Calculated properties

1. wurtzite AlN, Mg–Mg complex (Mg_Al–Mg_Al), charge -1, spin 1/2, about Cs symmetry, nucleus: Al with 4 N at 1.85 to 1.90 Å, 2.95 Å from the atom with the most spin: DD-PBE0 on HSE06 geometries ²⁷Al CQ -3.97 MHz, net unpaired spin inside the atomic Voronoi polyhedron -0.004 electrons